the reaction CH3CH* + O* → CH2CH* + OH* on Ru(0001); rev-vdW-DF2; d(C–H) at the transition state for the bond being cleaved: 1.43 angstrom; H–O distance in the transition state, forming bond: 1.33 angstrom; TS imaginary mode frequency with a frozen slab (absolute value): 1541 cm-1; net Bader charge on the adsorbate in the activated complex: -1.10 e; zero-point energy correction to the forward activation energy: -0.15 eV
the reaction (CH3)3CNH2* + O* → CH3C(CH2)(CH3)NH2* + OH* on Mo(110); rev-vdW-DF2; d(C–H) at the transition state for the bond being cleaved: 1.48 angstrom; H–O distance in the transition state, forming bond: 1.21 angstrom; TS imaginary mode frequency with a frozen slab (absolute value): 1288 cm-1; net Bader charge on the adsorbate in the activated complex: -1.05 e; zero-point energy correction to the forward activation energy: -0.14 eV